Calculations on the (11-20) face of trigonal CrFeTe<sub>2</sub> (P-3m1, No. 164) (4.0 Å slab) with DFT (LDA) (remark: doubtful: it includes the strain energy of another functional's geometry) yield a γ<sub>surf</sub> of 0.75 J/m^2.
With revPBE, we obtain for the (110) face of chalcopyrite silver gallium sulfide (I-42d, No. 122) (6.0 Å slab) (remark: doubtful: it includes the strain energy of another functional's geometry) a γ<sub>surf</sub> of 0.25 J/m^2.
With PBE+D4, we obtain for the (11-20) face of hexagonal LiAgF<sub>2</sub> (P6<sub>3</sub>/mmc, No. 194) (4.4 Å slab) (remark: doubtful: it includes the strain energy of another functional's geometry) a γ<sub>surf</sub> of 0.68 J/m^2.
Calculations on the (110) face of cubic CoCuAl (F-43m, No. 216) (9.7 Å slab) with DFT-PBEsol yield a γ<sub>surf</sub> of 1.44 J/m^2.
With PET-OMat-S (machine-learned potential), we obtain for the (100) face of orthorhombic In<sub>3</sub>P<sub>2</sub>Sb (Imm2, No. 44) (8.7 Å slab) a γ<sub>surf</sub> of 0.44 J/m^2.
With DFT-PBEsol, we obtain for the (010) face of monoclinic IrPtSi<sub>2</sub> (P2<sub>1</sub>/m, No. 11) (7.1 Å slab) a γ<sub>surf</sub> of 2.17 J/m^2.
With RPBE, we obtain for the (110) surface of VPtSi (F-43m) (8.2 Å film) (remark: doubtful: it includes the strain energy of another functional's geometry) a γ<sub>surf</sub> of 1.59 J/m^2.
With rSCAN, we obtain for the (11-20) surface of Al2NP (R3m) (10.3 Å film) (remark: doubtful: it includes the strain energy of another functional's geometry) a γ<sub>surf</sub> of 0.41 J/m^2.
Calculations on the (100) face of tetragonal Zr<sub>4</sub>CP<sub>4</sub> (I4/mmm, No. 139) (6.9 Å slab) with DFT-r2SCAN (remark: doubtful: it includes the strain energy of another functional's geometry) yield a γ<sub>surf</sub> of 0.86 J/m^2.
Calculations on the (100) face of D0a TaNi<sub>3</sub> (4.3 Å slab) with DFT-r2SCAN (remark: doubtful: it includes the strain energy of another functional's geometry) yield a γ<sub>surf</sub> of 2.46 J/m^2.
With DFT-r2SCAN, we obtain for the (001) face of monoclinic TiGeSi (P2/c, No. 13) (4.3 Å slab) (remark: doubtful: it includes the strain energy of another functional's geometry) a γ<sub>surf</sub> of 1.63 J/m^2.
With DFT-r2SCAN, we obtain for the (11-20) face of hexagonal PdSe (palladium(II) selenide) (P6<sub>3</sub>/mmc, No. 194) (7.6 Å slab) (remark: doubtful: it includes the strain energy of another functional's geometry) a γ<sub>surf</sub> of 0.57 J/m^2.